{"compound": "clean AlN(10-10)", "system": "surface Al atom (bonded to 4 N; 0.1 Å above the adsorbate-free surface's top heavy atom) beside reacted F2 (split into 2 × F (on Al)), adsorbate coverage of 1.08 per nm²", "method": "r2SCAN+rVV10", "remark": "other products may be lower", "shortest bond length Al-N [Å]": 1.76, "longest bond length Al-N [Å]": 1.95}